Simulation summary

| Compound | Space group | System | Method | Result |
|---|---|---|---|---|
| BaMg2O3 | Immm | - | DFT (r2SCAN) | calculated density 4.90 g/cm³; E_compound − E_competing phases 46 meV/atom; cohesive energy per atom 5.19 eV per atom |
| SmVO3 | Pnma | - | r2SCAN+U | E_f -3.26 eV per atom |
| Al5Sb3Te3 | #25 | (1 0 0) face | r2SCAN+rVV10 | surface energy per unit area 0.63 J/m² |
| Sc8OsAu2 | C2/m | temperature: 300 | a constant relaxation time in r2SCAN with spin-orbit coupling | Seebeck coefficient α (no doping, 300 K) 5 uV/K |
| UN | Fm-3m | neutral N vacancy, N-rich | DFT-PBEsol | E_f 4.44 eV |
| KGeO(AsO4) | #64 | - | DFT (r2SCAN) | E_f -1.70 eV per atom |
| Pt5B2 | #15 | - | r2SCAN+rVV10 | net spin moment 0.00 Bohr magnetons per atom |
| B11 TiAu | - | - | DFT (r2SCAN) | net spin moment 0.00 Bohr magnetons per atom |